- N$_4$NbTa$_2$Zr [P2/m, monoclinic]: PW91 V/N 11.2 Å³ per atom
- L12 FePd$_3$: GGA-PBEsol V/N 14.0 Å³ per atom
- CHf$_2$N$_3$Ti$_6$ [C2/m, monoclinic], ε_[100] = -4.5%, uniaxial: r²SCAN a-axis lattice constant 9.682 Å, b lattice parameter 6.254 Å, lattice constant c 5.187 Å, mass per unit volume 7.388 g/cm3, mean nearest-neighbour (NN) spacing 2.103 Å, shortest Ti–neighbor distance in the first coordination shell 2.082 Å
- alpha-ferric oxide [R$\bar{3}$c, rhombohedral], under biaxial strain of +4.5% in the (0001) plane: r²SCAN out-of-plane strain normal to (0001) -4.086 %
- Ba$_2$HfO$_6$Ti [Fm$\bar{3}$m, cubic]: PBEsol+U theoretical energy band gap 2.70 eV [expt.: BaHf0.5Ti0.5O3 (alloy, amorphous): optical gap = 4.6 eV (film, spectroscopic ellipsometry)]
- ordered CsCl$_{0.5}$Br$_{0.5}$ [P4/mmm, tetragonal], under biaxial strain of +3.6% in the (001) plane: PET-OMAD-S (machine-learned potential) V/N 37.8 Å³ per atom
- Ba2PbSn3O9 [P4/mmm]: SCAN average electron effective mass 0.23 m0
- hcp scandium: GGA-PBEsol a-axis lattice constant 3.277 Å, lattice constant c 5.082 Å, mass per unit volume 3.158 g/cm3, mean nearest-neighbour (NN) spacing 3.168 Å, shortest Sc–neighbor distance in the first coordination shell 3.168 Å, longest Sc bond length in the first coordination shell 3.277 Å [expt.: a = 3.309, c = 5.268 Å (hexagonal close packed, 298 K, average of several determinations), density = 2.985 g/cm³ (hcp)]
- NiSiTa [F$\bar{4}$3m, cubic]: LAK lowest zone-center optical phonon frequency (negative if imaginary) 229.4 cm^-1
- BAl2N3 [P3m1], at 3 GPa: WC V/N 8.9 Å³ per atom
- FeLa$_2$NaO$_6$ [R$\bar{3}$, rhombohedral]: LAK magnetic moment 0.30 μ_B/atom
- Ge7C [P-43m], -1.5% biaxial strain in the (001) plane: GGA-PBEsol mass per unit volume 5.545 g/cm3, mean nearest-neighbour (NN) spacing 2.215 Å, shortest C–neighbor distance in the first coordination shell 2.092 Å, longest C bond length in the first coordination shell 2.092 Å, out-of-plane strain normal to (001) 1.251 %
- rock-salt strontium oxide: HSE06@PBE theoretical energy band gap 5.02 eV [expt.: band gap = 5.8 eV]
- GeSi2N4 [P21/m], -0.8% biaxial strain in the (001) plane: PBE+D3 (remark: doubtful) average electron effective mass 0.52 m0
- GePb$_4$SeTe$_4$ [R3m, rhombohedral]: PW91 E$_{form}$ -0.40 eV per atom
- Al$_3$AsSb$_2$ [I$\bar{4}$m2, tetragonal]: SCAN hole eff. mass (directional harmonic avg.) 0.207 m0
- Al$_2$O$_6$SnSr [R32, rhombohedral]: SevenNet-l3i5 (machine-learned potential) E$_{form}$ -2.43 eV per atom
- HfS2, sheet: GGA-PBEsol a-axis lattice constant 3.600 Å, mean nearest-neighbour (NN) spacing 2.534 Å, z$_{max}$ − z$_{min}$ of the atomic positions 2.898 Å
- Ta6Cr7 [R-3m]: MACE-MPA-0 (machine-learned potential) compression modulus 211 GPa
- ordered Ge$_{0.75}$Si$_{0.25}$O$_2$ [P2, monoclinic], under uniaxial strain of +4.5% in the [100] direction, other dimensions fixed: DFT-LDA theoretical energy band gap 1.35 eV
- CoZnOTe [R3m], -0.5% biaxial strain in the (0001) plane: GGA-PBE out-of-plane strain normal to (0001) 0.465 %
- Br$_4$Cu$_2$Hg [I$\bar{4}$2m, tetragonal]: PET-OMAD-S (machine-learned potential) arithmetic mean of the Voigt and Reuss shear moduli 6.21 GPa, aggregate Young's modulus Y (VRH) 16.62 GPa, elastic modulus C$_{11}$ 23.68 GPa, elastic modulus C$_{12}$ 18.06 GPa, elastic modulus C$_{13}$ 13.77 GPa, elastic modulus C$_{33}$ 19.13 GPa
- Cu [Fm-3m]: PET-MAD-S 1.6 (machine-learned potential) energy relative to hcp -10.66 meV atom⁻¹
- GeS, sheet: GGA-PBE (remark: doubtful) b lattice parameter 4.456 Å
- Al$_2$InN$_6$Sc$_3$ [C2, monoclinic]: r²SCAN V/N 10.6 Å³ per atom
- BaO$_8$P$_2$Sn [C2/m, monoclinic], under uniaxial strain of -4.5% in the [010] direction, other dimensions fixed: HSE theoretical min. direct gap 5.906 eV [expt.: unstrained BaO8P2Sn (C2/m): optical gap = 3.65 eV (UV absorption edge, UV-Vis absorption)]
- cubic Cl$_3$CsHg, ε_[110] = +0.75%, uniaxial: GGA-PBE strain energy per atom 0.130 meV atom⁻¹, uniaxial normal stress (compression negative) 0.190 GPa
- Si$_5$Sn [R32, rhombohedral]: GGA-PBEsol E$_{form}$ 0.35 eV per atom
- Ga$_3$InSSe$_3$ [P3m1, trigonal], under biaxial strain of -1.6% in the (0001) plane: HSE06@PBE theoretical min. direct gap 1.796 eV
- ordered Sc$_{0.8}$Al$_{0.2}$N [R$\bar{3}$m, rhombohedral], under biaxial strain of -2.4% in the (0001) plane: GGA-PBEsol out-of-plane strain normal to (0001) 1.023 %
- HfTiSi [F-43m]: GGA-PBE V/N 20.3 Å³ per atom
- Al$_2$Co$_3$LiO$_8$ [R3m, rhombohedral]: PBE+U E$_{form}$ -2.22 eV per atom